Au1 Pd6 Zn1 (C2/m, monoclinic) by r2SCAN => electric field gradient V_zz at Zn 0.77 ×10²¹ V/m², η_Q(Zn) 0.09, absolute value of the nuclear quadrupole coupling constant of zinc 2.27 MHz, highest nuclear quadrupole resonance frequency of zinc 0.681 MHz
In4 Mg2 Zr1 (I4/mmm, tetragonal) by r2SCAN => electric field gradient V_zz at Mg -1.66 ×10²¹ V/m², η_Q(Mg) 0.36, absolute value of the nuclear quadrupole coupling constant of magnesium 8.00 MHz, highest nuclear quadrupole resonance frequency of magnesium 2.34 MHz, electric field gradient V_zz at In -16.9 ×10²¹ V/m², η_Q(In) 0.54